With DFT (PBEsol), we obtain for Ag2In2Se3S (space group No. 6) a bulk modulus of 52 GPa. Calculations on Ga5B3P8 (space group No. 160) with DFT (PBEsol) yield a bulk modulus of 103 GPa. Calculations on Mg5ZnS2Te4 (space group No. 8) with DFT (PBEsol) yield a bulk modulus of 43 GPa. With DFT (PBEsol), we obtain for LaAuZnAl2 (space group No. 119) a bulk modulus of 90 GPa. Calculations on CuAgB2S4 (space group No. 82) with PET-OMAD-S (machine-learned potential) yield a bulk modulus of 111 GPa. With PET-OMAD-S (machine-learned potential), we obtain for TiRhCu4 (space group F-43m) a bulk modulus of 180 GPa. Calculations on RhSn2 (space group No. 225) with SevenNet-0 (machine-learned potential) yield a bulk modulus of 85 GPa. Calculations on Mg3Cd4S5Se2 (space group No. 160) with PET-OMAD-S (machine-learned potential) yield a bulk modulus of 55 GPa. Calculations on Nb3Ru4Cu (space group No. 139) with SevenNet-0 (machine-learned potential) yield a bulk modulus of 208 GPa. With PET-MAD-S 1.6 (machine-learned potential), we obtain for Na2AgF3 (space group No. 71) a bulk modulus of 56 GPa. With EAM (force field), we obtain for CoCu8 (space group No. 139) a bulk modulus of 134 GPa. With optPBE-vdW, we obtain for InGa3As3Sb (space group Pm) a bulk modulus of 49 GPa. Calculations on RbZn4P2As (space group No. 123) with PET-OMat-S (machine-learned potential) yield a bulk modulus of 37 GPa. With PET-OMAD-S (machine-learned potential), we obtain for PdAu2In (space group No. 119) a bulk modulus of 147 GPa. With DFT (PBEsol), we obtain for BaAg2SiTe4 (space group No. 23) a bulk modulus of 31 GPa. With SevenNet-l3i5+D3(BJ) (machine-learned potential), we obtain for K2CaIBr3 (space group No. 8) a bulk modulus of 18 GPa. Calculations on NbPt2Se3Te3 (space group No. 156) with rVV10 yield a bulk modulus of 45 GPa. With DFT-LDA, we obtain for NbRhSi (space group No. 216) a bulk modulus of 212 GPa. Calculations on HfTaNbC2 (space group Imm2) with MACE-MPA-0 (machine-learned potential) yield a bulk modulus of 207 GPa. With GAM, we obtain for CuHg2GaSe4 (space group No. 82) a bulk modulus of 39 GPa. Calculations on BaY2Ag3 (space group No. 123) with HSE06 hybrid DFT yield a bulk modulus of 47 GPa. With DFT (PBEsol), we obtain for PdPtNiSi3 (space group No. 160) a bulk modulus of 155 GPa. With DFT (PBEsol), we obtain for AgIO4 (space group I41/a) a bulk modulus of 59 GPa. Calculations on Cd4S3Te (space group Cm) with DFT-LDA yield a bulk modulus of 57 GPa. Calculations on Sc3TlC (space group No. 221) with PET-OMAD-S (machine-learned potential) yield a bulk modulus of 99 GPa. With DFT (PBEsol), we obtain for Rb4ZnSb2 (space group No. 166) a bulk modulus of 12 GPa. With MACE-MPA-0 (machine-learned potential), we obtain for Sc6NiPd2Zn3 (space group Cmmm) a bulk modulus of 77 GPa. Calculations on NaSrTeI (space group No. 160) with PET-OMAD-S (machine-learned potential) yield a bulk modulus of 17 GPa. With DFT (PBEsol), we obtain for CuGeP2 (space group No. 122) a bulk modulus of 94 GPa. Calculations on BaMgAl (space group No. 139) with DFT (PBEsol) yield a bulk modulus of 26 GPa. Calculations on LaAuPdIn (space group No. 160) with PET-OMat-S (machine-learned potential) yield a bulk modulus of 71 GPa. With PET-OMAD-S (machine-learned potential), we obtain for Sc2MoAl2Ga (space group No. 12) a bulk modulus of 99 GPa.